Simulation summary

* NiFeGe2P6 (C2, #5): r2SCAN meta-GGA net spin moment 0.00 Bohr magnetons per atom
* WSr3O6 (C2/c, #15): r²SCAN+U calculated density 6.24 g/cc, energy above the lowest-energy combination of other phases 11 meV per atom
* InCd2Au3 (P2/c, #13): r2SCAN meta-GGA cell volume per atom 19.1 Å³/atom
* Ti2GdNaO6 (Cmc21, #36): r²SCAN, with HSE06's ε∞ static ε_r 45.4
* BiSiTe3 (R-3, #148), temperature: 600, bands: hse06, carriers: holes, doping: 19: strained cells' levels (r²SCAN, without spin-orbit coupling) hole deformation potential Ξ_h 3.1 eV
* AlBa3O4F (111) surface (I4/mcm, #140): r2SCAN meta-GGA surface energy per unit area 0.80 J/m2
* tetragonal TiPbO3, temperature: 300: HSE06 hybrid DFT κ_L along c at 300 K (HSE06, phonon BTE) 3.35 W m-1 K-1; vs observed: thermal conductivity 2 W/(m K) (single crystal)
* BiGeTe4 (P-3m1, #164): HSE06 hybrid DFT calculated E_gap 0.91 eV
* Au2Pd5O8 (010) surface (P21/c, #14): r2SCAN meta-GGA surface energy per unit area 1.27 J/m2
* ordered In0.2Al0.8N (P21, #4): r²SCAN+rVV10 E_f -1.36 eV/atom
* Sc2Mn6S9 (2-1-11) surface (P-31m, #162): r2SCAN meta-GGA surface energy per unit area 0.55 J/m2
* CaMo2O4 (P-1), temperature: 300: r2SCAN meta-GGA lattice thermal conductivity κ_L in the c direction at 300 K from the phonon BTE with the r2SCAN functional 14.83 W m-1 K-1
* MoTcB4 (Pmmn), spin-orbit: if heavy: r2SCAN meta-GGA phonon-limited resistivity at 300 K along the most conductive direction (r2SCAN, with any spin-orbit correction) 5.31 μΩ·cm, ρ_max/ρ_min over directions (r2SCAN, SOC-corrected where applicable) 5.41, phonon-limited electrical resistivity at 77 K from the Ziman formula 0.61 μΩ·cm, relative increase in electron-phonon resistivity with temperature at 300 K in r²SCAN (spin-orbit correction included, if any) 0.484 % per K, electron transport relaxation time τ_tr at 300 K (Drude model, r2SCAN, incl. any SOC correction) 21.0 fs, Drude plasma frequency from r2SCAN, SOC-corrected where applicable 4.61 eV
* Sn3Co4YSb9 (R3, #146): r2SCAN meta-GGA calculated density 7.81 g/cc, energy above the lowest-energy combination of other phases 62 meV per atom, crystal binding energy relative to isolated atoms 3.47 eV/atom
* Y4C12P3 (P-3m1), spin-orbit: if heavy: r2SCAN meta-GGA 300 K resistivity of 8-nm-wide square nanowires from r2SCAN, corrected for spin-orbit interaction where applicable 34.3 μΩ·cm
* Zr3Sc4O12 (P-1, #2): HSE06 hybrid DFT calculated minimum direct energy gap 5.84 eV, calculated E_g^SOC 5.77 eV
* Zn3Au2 (Cmcm, #63): r²SCAN+rVV10 incompressibility 134 GPa
* Sc2MgO4 (Fd-3m, #227): r2SCAN meta-GGA mean refractive index change per unit pressure 0.25 10⁻³ per GPa, maximum stress-optic coefficient 3.42 per TPa, max. AOFM for longitudinal acoustic waves 0.22 10⁻¹⁵ s³/kg, maximum Brillouin figure of merit n⁷p²/(ρv) 33.6 10⁻⁹ m² s/kg
* TiZr2Lu5N8 (P-3m1, #164): r2SCAN meta-GGA width of the energy window where the principal components of Re ε differ in sign 0.00 eV, chroma C* 12, CIE 1976 lightness (L*) 61, a* value 9, b* value 7, minimum principal-axis plasma energy ħω_p,min 3.04 eV
* SrLa2O4 (I-42d), (312) surface: r2SCAN meta-GGA (remark: perhaps lowered by a distortion) surface energy per unit area 1.04 J/m2
* TiPdSr2O5 (Cmcm, #63): r2SCAN meta-GGA net spin moment 0.00 Bohr magnetons per atom
* Ni2Tl2O7 (100) surface (Imma, #74), spin polarization neglected: r²SCAN+U surface energy per unit area 1.28 J/m2
* PdZn2O3 (P42/mmc, #131), temperature: 300: Boltzmann equation in PET-MAD, on a structure that the potential relaxed and DFT didn't orientationally averaged κ_ph at T = 300 K from the BTE with MLIP force constants 28.49 W m-1 K-1, κ_L along the highest-κ_L direction (BTE, MLIP, 300 K) 33.60 W m-1 K-1, lattice thermal conductivity along the least conductive direction at 300 K (BTE, machine-learned potential) 18.27 W m-1 K-1, κ_ph anisotropy ratio (max/min, 300 K, MLFF + BTE) 1.84, average isotopically pure lattice thermal conductivity at 300 K (BTE, machine-learning potential) 30.98 W m-1 K-1, average phonon broadening relative to mode frequency at 300 K from the BTE with a machine-learning force field 0.62 %
* Ba2OSe (Pmmn), gap: G0W0, wavelength: 193, period: 100, width: 30, height: 150: r²SCAN+rVV10 with the gap of G0W0@r²SCAN, with independent particles film refractive index at 193 nm 2.49, optical constant k of the film at 193 nm 0.96
* Ta2Zr2HfO11 (C2, #5), temperature: 300: Boltzmann equation in r²SCAN average κ_L at 300 K (BTE, r2SCAN) 7.39 W m-1 K-1, minimum over directions of the r2SCAN lattice thermal conductivity (LTC) at 300 K 2.19 W m-1 K-1, lattice thermal conductivity anisotropy κ_max/κ_min at 300 K (r2SCAN) 4.6, mean phonon Γ/ω (r2SCAN, 300 K) 2.3 %, ratio of coherence conductivity κ_c to total lattice thermal conductivity κ_L at 300 K (BTE with the r2SCAN functional) 7.80 %
* Ta3B2 (201) surface (P4/mbm, #127): r2SCAN meta-GGA work function Φ 4.45 eV
* CaCu2NiV2O10H2 (P21, #4): r2SCAN meta-GGA maximum on-site magnetic moment 1.62 Bohr magnetons, magnetisation μ_0M 0.00 T, ferromagnetic stabilization energy relative to the lowest competing magnetic order -12.6 meV per magnetic atom
* Sm3NaSiS7 (P63, #173): HSE06 hybrid DFT E_f -1.82 eV/atom
* ordered Ga0.5Al0.5N (P3m1, #156), temperature: 300: HSE06 hybrid DFT κ_L along c at 300 K (HSE06, phonon BTE) 134.89 W m-1 K-1
* BaSr5O6 (C2/m), (131) surface: r2SCAN meta-GGA surface energy per unit area 0.56 J/m2
* SrAl3 (Cmcm): r2SCAN meta-GGA incompressibility 51 GPa
* RhPS (P1, #1): r²SCAN+rVV10 calculated density 6.11 g/cc, crystal binding energy relative to isolated atoms 5.02 eV/atom; vs observed: RhPS (pyrite type): density 6.14 g/cm³ (298 K, X-ray density)